DFT results

HSE06+D3(BJ) gives YbOBr (ytterbium oxybromide) in P4/nmm, #129 (remark: 4f levels left out) a computed lowest direct band-gap energy E_dir of 5.499 eV.
hybrid DFT (HSE06) gives L-Mg₂NF a computed lowest direct band-gap energy E_dir of 3.691 eV and a median optical excitation energy of 9.960 eV.